We ran HSE06 on r2SCAN geometries on BP:Ge (F-43m, [Ge] = 2.7×10²¹ cm⁻³, 6.25% of the B sublattice) (periodic array of neutral dopants, at the undoped r2SCAN lattice, no spin-orbit coupling) (remark: not checked against measurements) and found that its number of conduction-band electrons per donor is 1 and its computed intrinsic band gap of the host material is 1.964 eV.